DFT results

formula & symmetry & case & functional & remark & result \\
\hline
TiAlNb2C4 & P-1 & neutral Ti vacancy, 32-atom cell, from the pure elements & r2SCAN+D3(BJ)-ATM & - & defect formation energy 7.85 eV \\
tetragonal TiNi$_2$ZnAl$_4$ & I4/mmm & - & r2SCAN meta-GGA & - & density of states within about 0.4 eV of the Fermi level 0.404 states/eV per atom \\
ordered Mo$_{0.5}$W$_{0.5}$PO$_4$F & P$\bar{1}$, #2 & - & DFT (PBEsol) & doubtful & density of states within about 0.4 eV of the Fermi level 0.323 states/eV per atom; spin polarisation near the Fermi level -30.21 %; energy of mixing from WPO4F and MoPO4F in the C2/c structure -35.71 meV/atom \\
CoGaSn & F-43m & Si substituting for Ga, 1 in 8 & DFT-LDA & - & substitution energy -0.01 eV \\
BaAgCuSb2 & P4/nmm & (100) surface, 7.1 Å film & HSE06 hybrid DFT & - & calculated band gap 0.00 eV \\
Zn5HgS6 & P1 & - & r2SCAN+D3(BJ) & - & energy of formation -0.74 eV/atom \\
B2 CoAl & Pm$\bar{3}$m & - & DFT-LDA & - & density of states within about 0.4 eV of the Fermi level 0.484 states/eV per atom \\
SnSi3C & Cm & neutral Si vacancy (site 4 of 6), 30-atom cell & DFT-LDA & doubtful: this method may have relaxed the cell to another structure than the given one & density of states within about 0.4 eV of the Fermi level 0.144 states/eV per atom \\
tetragonal SrAu$_2$ZnGa & I$\bar{4}$m2 & (100) surface, 10.7-Å-thick slab & r2SCAN meta-GGA & - & work function 3.60 eV \\
tetragonal WPtNi & I4mm & (100) surface, 4.1-Å-thick slab & r2SCAN meta-GGA & - & mean distance to the nearest neighbour 2.498 Å; distance between the film's outermost nuclei 3.097 Å; shortest distance between two atoms 2.287 Å \\
tetragonal FeNbGe$_2$ & P4/nmm & - & r2SCAN meta-GGA & - & lattice constant a 3.641 Å; lattice constant c 9.234 Å \\
orthorhombic MnAl & Pmma & (100) surface, 8.5-Å-thick slab & DFT (PBEsol) & - & mean distance to the nearest neighbour 2.563 Å; distance between the film's outermost nuclei 6.668 Å; shortest distance between two atoms 2.551 Å \\
monoclinic Ag$_2$HgSnSeSTe$_2$ & Cm & - & vdW-DF-cx & doubtful: it includes the strain energy of another functional's geometry & energy of mixing from Ag2HgSnSe2Te2 and Ag2HgSnS2Te2 in the Fmm2 structure -2.292 meV/atom \\
tetragonal Cs$_2$TlCl$_5$ & I4mm & (100) surface, 7.7-Å-thick slab & HSE06 hybrid DFT & - & calculated band gap 3.83 eV \\
tetragonal Cr$_2$Ir$_9$Ni & P4/mmm & neutral chromium vacancy (V$_\text{Cr}$), supercell size: 48 atoms, reference: pure elements & r2SCAN+rVV10 & doubtful & defect formation energy 3.38 eV \\
W3Mo3Ni2 & P4mm & neutral Ni vacancy (next to 8 Mo and 4 W), 32-atom cell, from the pure elements & r2SCAN meta-GGA & - & defect formation energy 2.95 eV \\